substoichiometric polar Pca2_1 HfO2 with uncompensated oxygen vacancies occupying 3.12% of the O sublattice, stress-free, Hf32O62 cell, uniform polarization reversal with the polar and spacer layers swapping roles by PBEsol (remark: not checked against measurements; another path to the same state is lower) => ΔEsw (switching barrier) 111.4 meV per formula unit
β-gallia, Pd(Ga), in its lowest form at each charge by DD-r2SCAN (remark: not checked against measurements) => relaxation volume ΔV_rel of the +1 charge state, Fermi energy at the valence band edge 1.3 Å^3, relaxation volume ΔV_rel of the +1 charge state, Fermi energy at the conduction band edge 8.5 Å^3, change in formation energy per unit tensile biaxial strain in the (001) plane for charge state +1 with the Fermi level at the valence band maximum -13 meV/%, dE^f/dε under [100] uniaxial tension, charge state +1, EF = EV 7 meV/%